Computed values

Q: What does r²SCAN give for HgNbRh₂ (space group I4/mmm) (-1% biaxial strain parallel to (001))?
A: The lattice parameter a is 4.104 Å, the unit-cell edge length c is 7.507 Å, the theoretical density is 13.11 g/cc, the average nearest-neighbor distance ⟨d_NN⟩ is 2.781 Å, the distance from niobium to the closest atom in its first coordination shell is 2.781 Å and the longest Nb bond length in the first coordination shell is 2.902 Å.

Task: estimate the PET-MAD-S 1.6 (machine-learned potential) result for Al₂O₃ (space group R3m) (+3% biaxial strain parallel to (0001)).
Answer: mean κ_lat (T = 300 K) 11.28 W m-1 K-1, κ_ph(300 K) perpendicular to the c axis 10.20 W m-1 K-1, κ_ph ∥ c at room temperature 13.46 W m-1 K-1 and orientation-averaged phonon thermal conductivity at room temperature for isotopically pure material 11.29 W m-1 K-1
In experiments on unstrained Al2O3 (corundum, R-3c), the thermal conductivity is 0.3 W/(cm K) (in the basal plane, 298 K). In experiments on unstrained Al2O3 (phase not stated), the thermal conductivity is 0.29 W/(cm K) (ceramic, 99 wt% Al2O3). In experiments on unstrained Al2O3 (α (sapphire), R-3c), the thermal conductivity is 35 W/(m K) (single crystal, along c).

Q: What does PET-OMat-S (machine-learned potential) give for InSc₈ (space group I4/mmm)?
A: The K_0 is 55 GPa.

Q: What does PET-OMAD-S (machine-learned potential) give for Ge₂MoSi₂V₃ (space group Pmm2)?
A: The lowest optical phonon frequency at Γ (imaginary shown as negative) is 113.2 cm⁻¹.

Q: What does PET-OMat-S (machine-learned potential) give for BGaNP (space group P3m1)?
A: The mean κ_lat (T = 300 K) is 104.1 W m-1 K-1, the κ_ph(300 K) perpendicular to the c axis is 119.5 W m-1 K-1, the κ_ph ∥ c at room temperature is 73.31 W m-1 K-1 and the orientation-averaged phonon thermal conductivity at room temperature for isotopically pure material is 110.7 W m-1 K-1.

Task: estimate the PBEsol result for MgLa2GeO6 (space group R-3).
Answer: volume 11.6 A^3/atom

Task: estimate the PBEsol result for ordered Ga₀.₅Al₁.₅NP (space group P3m1) (+1.5% biaxial strain parallel to (0001)).
Answer: volume 15.6 A^3/atom

Task: estimate the vdW-DF result for CuLaO₃ (space group R3̄c).
Answer: computed band gap 0.00 eV